Simulation summary

According to DFT (r2SCAN), La₃AuGa₂ (P4/mmm) has a modulus of rigidity (G) of 17.2 GPa, a Young's modulus of elasticity of 47.1 GPa, a Poisson's coefficient ν of 0.37, a mass density of 7.76 g/cc, a K of 58.6 GPa and an elastic anisotropy (universal index) of 3.6.
At the r2SCAN+rVV10 level, K3TlPa2Se6 (C2/m) shows an E_above_hull of 35 meV per atom, an E_coh per atom of 4.40 eV per atom, a mass density of 5.58 g/cc and a ΔHf (incl. SOC) of -1.468 eV per atom.